DFT results

Compound & System & Method & Remark & Result \\
\hline
O atom occupying a grain-boundary interstice in hcp Ru, asymmetric 64° boundary, (8 -9 1 12)/(3 2 -5 -18) & 159 sites prescreened with a machine-learned potential, this one at rank 47 from the most stable, 0.8 solute atoms per square nanometre & PBEsol + Landauer transport & the same calculation in r2SCAN missed its lab check on pure metals' clean boundaries & additional specific resistance due to the solute 0.023 fΩ m²; RA product 0.714 fΩ m²; R̄ (incident from (8 -9 1 12) grain) 54.2 %; R̄ (incident from (3 2 -5 -18) grain) 56.0 %; Landauer conductance per unit cross-sectional area 0.7711 ×10¹⁵ S/m² \\
Ta-doped Σ7 (321)[-111] symmetric tilt grain boundary of bcc Mo & substitutional solute on the Mo site, 2.69 atoms nm⁻² & PBEsol + Landauer transport & the same calculation in r2SCAN missed its lab check on pure metals' clean boundaries; may not be converged & additional specific resistance due to the solute 0.053 fΩ m²; RA product 0.791 fΩ m²; mean reflection coefficient for electrons 49.4 %; Landauer conductance per unit cross-sectional area 0.6239 ×10¹⁵ S/m² \\
Al solute at the Cu Σ5(310)[001] STGB (fcc) & substitutional solute on the Cu site, 4.95 atoms nm⁻² & LAK + Landauer transport & the same calculation in r2SCAN missed its lab check on pure metals' clean boundaries; may not be converged & additional specific resistance due to the solute 0.063 fΩ m²; RA product 0.220 fΩ m²; mean reflection coefficient for electrons 20.0 %; Landauer conductance per unit cross-sectional area 0.9126 ×10¹⁵ S/m² \\
P substituting for Ru at the Σ5 (310)[001] symmetric tilt grain boundary in CsCl-type RuAl & 1.18 solute atoms per nm² & LAK + Landauer transport & the same calculation in r2SCAN missed its lab check on pure metals' clean boundaries; may not be converged & additional specific resistance due to the solute 0 fΩ m²; RA product 2.57 fΩ m²; mean reflection coefficient for electrons 77.0 %; Landauer conductance per unit cross-sectional area 0.2991 ×10¹⁵ S/m² \\
NiAl (CsCl-type) Σ9[1-10](221) STGB with Si on Ni sites & solute coverage of 1.35 nm⁻² & PBEsol + Landauer transport & the same calculation in r2SCAN missed its lab check on pure metals' clean boundaries; a lower structure may exist; may not be converged & additional specific resistance due to the solute -0.070 fΩ m²; RA product 0.988 fΩ m²; mean reflection coefficient for electrons 51.2 %; Landauer conductance per unit cross-sectional area 0.5187 ×10¹⁵ S/m² \\
Mn-decorated Σ11 (113)[1-10] STGB of FCC Ir & substitutional solute on the Ir site, 8.16 atoms nm⁻² & PBEsol + Landauer transport & the same calculation in r2SCAN missed its lab check on pure metals' clean boundaries; what a magnetic solute adds depends strongly on the functional; may not be converged & additional specific resistance due to the solute 0.246 fΩ m²; RA product 0.524 fΩ m²; mean reflection coefficient for electrons 51.7 %; Landauer conductance per unit cross-sectional area 0.9865 ×10¹⁵ S/m² \\
P at the Σ3(111)[1-10] coherent twin boundary in fcc Rh & substitutional solute on the Rh site, 1.33 atoms nm⁻² & LAK + Landauer transport & the same calculation in r2SCAN missed its lab check on pure metals' clean boundaries; may not be converged & additional specific resistance due to the solute 0.0831 fΩ m²; RA product 0.150 fΩ m²; mean reflection coefficient for electrons 25.2 %; Landauer conductance per unit cross-sectional area 1.674 ×10¹⁵ S/m² \\
Co on the Ni site at the (110) twin boundary in MnP-type NiSi & solute coverage of 1.47 nm⁻² & PBEsol + Landauer transport & the same calculation in r2SCAN missed its lab check on pure metals' clean boundaries; the solute hardly binds there; the solute's site lies off the boundary plane; may not be converged & additional specific resistance due to the solute -0.010 fΩ m²; RA product 1.13 fΩ m²; mean reflection coefficient for electrons 41.2 %; Landauer conductance per unit cross-sectional area 0.3631 ×10¹⁵ S/m² \\